First-principles data

a-In-Ga-O (cation ratio In:Ga = 1:5), Ga atom (bonded to 4 O at 1.88 to 1.90 Å), pristine, quenched model 5 / HSE06 on r2SCAN geometries (remark: such values missed their lab check; a learned potential made the glass) / nuclear quadrupole coupling constant C_Q of ⁷¹Ga: -17.5 MHz